{"compound": "the reaction CuI* → Cu* + I* on Al-terminated θ-CuAl2(001)", "method": "rev-vdW-DF2", "remark": "the saddle has no imaginary mode on a rigid slab; the surface itself rearranges", "d_TS(Cu-I), breaking bond [Å]": 3.01, "q_ads(TS), net Bader charge [e]": -1.56, "ΔZPE‡ (forward) [eV]": 0.00}